Computed values

| formula | system | theory | remark | surface stress along the cell's 5.03 Å edge (positive if tensile) [N/m] | surface stress perpendicular to the cell's 5.03 Å edge (positive if tensile) [N/m] |
|---|---|---|---|---|---|
| slab model of the orthorhombic Pbcn ZrO2 (001) surface (free-standing, 6 cation layers) | indexed on a 5.0 × 5.6 × 5.2 Å cell, with 1 H2O taken up on each face per 28 Å² cell | r2SCAN+rVV10 | not checked against measurements; the Pbcn crystal isn't quite a minimum; it may have no barrier to the lower form; only metastable | 0.74 | -2.22 |